Simulation summary

According to PET-OMAD-S (machine-learned potential), TaV5CN5 (space group No. 156) has an elastic stiffness c44 of 182.9 GPa, a Poisson's ratio (Voigt–Reuss–Hill average) of 0.279, a longitudinal wave velocity of the polycrystalline aggregate of 7.783 km s⁻¹, a speed of sound (shear waves, polycrystal) of 4.310 km s⁻¹ and a Debye temperature from elastic constants of 690.2 K.

According to SevenNet-l3i5 (machine-learned potential), ordered Mg0.5Zn0.5GeO3 (space group No. 146) has an elastic stiffness c44 of 47.25 GPa, a Poisson's ratio (Voigt–Reuss–Hill average) of 0.309, a longitudinal wave velocity of the polycrystalline aggregate of 6.889 km s⁻¹, a speed of sound (shear waves, polycrystal) of 3.624 km s⁻¹ and a Debye temperature from elastic constants of 555.9 K.

At the MACE-MPA-0 (machine-learned potential) level, PbTiO2S (space group No. 123) shows an elastic stiffness c44 of 35.60 GPa, a Poisson's ratio (Voigt–Reuss–Hill average) of 0.270, a longitudinal wave velocity of the polycrystalline aggregate of 5.304 km s⁻¹, a speed of sound (shear waves, polycrystal) of 2.979 km s⁻¹ and a Debye temperature from elastic constants of 394.6 K.

According to LDA, RuRhGa2 (space group No. 225) has an elastic stiffness c44 of 106.9 GPa, a Poisson's ratio (Voigt–Reuss–Hill average) of 0.300, a longitudinal wave velocity of the polycrystalline aggregate of 5.849 km s⁻¹, a speed of sound (shear waves, polycrystal) of 3.126 km s⁻¹ and a Debye temperature from elastic constants of 440.4 K.

At the MACE-MPA-0 (machine-learned potential) level, SnGeSi3 (space group R3m) shows an elastic stiffness c44 of 30.03 GPa, a Poisson's ratio (Voigt–Reuss–Hill average) of 0.300, a theoretical Vickers hardness (H_v, empirical model) of 5.051 GPa, a longitudinal wave velocity of the polycrystalline aggregate of 5.518 km s⁻¹, a speed of sound (shear waves, polycrystal) of 2.947 km s⁻¹ and a Debye temperature from elastic constants of 340.9 K.

According to MACE-MPA-0 (machine-learned potential), Sr6GaN5 (space group No. 193) has an elastic stiffness c44 of 17.75 GPa, a Poisson's ratio (Voigt–Reuss–Hill average) of 0.306, a longitudinal wave velocity of the polycrystalline aggregate of 4.707 km s⁻¹, a speed of sound (shear waves, polycrystal) of 2.487 km s⁻¹ and a Debye temperature from elastic constants of 298.8 K.

According to PET-OMat-S (machine-learned potential), Y3Pt4 (space group No. 148) has an elastic stiffness c44 of 28.55 GPa, a Poisson's ratio (Voigt–Reuss–Hill average) of 0.382, a longitudinal wave velocity of the polycrystalline aggregate of 3.531 km s⁻¹, a speed of sound (shear waves, polycrystal) of 1.541 km s⁻¹ and a Debye temperature from elastic constants of 188.4 K.

At the r²SCAN level, copper (space group No. 225) shows an elastic stiffness c44 of 91.14 GPa, a Poisson's ratio (Voigt–Reuss–Hill average) of 0.341, a longitudinal wave velocity of the polycrystalline aggregate of 5.075 km s⁻¹, a speed of sound (shear waves, polycrystal) of 2.490 km s⁻¹ and a Debye temperature from elastic constants of 369.0 K. In the lab, it shows a C44 of 75.4 GPa (fcc), a Poisson's ratio of 0.34 (fcc, 293 K), a longitudinal speed of sound of 4600 m/s (293 K), a transverse speed of sound of 2.27 km/s (approximate) and a Debye temperature of 320 K (approximate, rounded value).

According to GFN1-xTB (tight binding), SnSi5 (space group No. 156) has an elastic stiffness c44 of 30.40 GPa, a Poisson's ratio (Voigt–Reuss–Hill average) of 0.298, a theoretical Vickers hardness (H_v, empirical model) of 5.378 GPa, a longitudinal wave velocity of the polycrystalline aggregate of 6.354 km s⁻¹, a speed of sound (shear waves, polycrystal) of 3.409 km s⁻¹ and a Debye temperature from elastic constants of 396.2 K.

At the LDA level, wurtzite indium(III) antimonide shows an elastic stiffness c44 of 17.84 GPa, a Poisson's ratio (Voigt–Reuss–Hill average) of 0.296, a theoretical Vickers hardness (H_v, empirical model) of 3.292 GPa, a longitudinal wave velocity of the polycrystalline aggregate of 3.598 km s⁻¹, a speed of sound (shear waves, polycrystal) of 1.935 km s⁻¹ and a Debye temperature from elastic constants of 199.1 K. Experimentally, InSb (F-43m) has a longitudinal speed of sound of 3.59 km/s (293 K) and a transverse speed of sound of 1.91 km/s (293 K). Experimentally, InSb (sphalerite, F-43m) has a Poisson's ratio of 0.27. Experimentally, InSb (zinc blende, F-43m) has a microindentation hardness of 225 kgf/mm² (20 g load, PMT-3 microhardness tester). Experimentally, InSb (zincblende, F-43m) has a Debye temperature of 200 K (0 K).

At the MACE-MPA-0 (machine-learned potential) level, CaRuO2S (space group No. 123) shows an elastic stiffness c44 of 11.58 GPa and a Poisson's ratio (Voigt–Reuss–Hill average) of 0.336.

At the PET-OMat-S (machine-learned potential) level, AgNiAsCl (space group No. 160) shows an elastic stiffness c44 of 9.97 GPa, a Poisson's ratio (Voigt–Reuss–Hill average) of 0.400, a longitudinal wave velocity of the polycrystalline aggregate of 3.555 km s⁻¹, a speed of sound (shear waves, polycrystal) of 1.454 km s⁻¹ and a Debye temperature from elastic constants of 185.2 K.